In2AlAs2Sb in I-4m2, no. 119, (100)-oriented surface, 8.6-Å-thick slab by HSE06 -> calculated band gap 1.30 eV
RuPtO4 in P21/c, (010) surface, 4.5 Å film by PBEsol -> calculated band gap 0.00 eV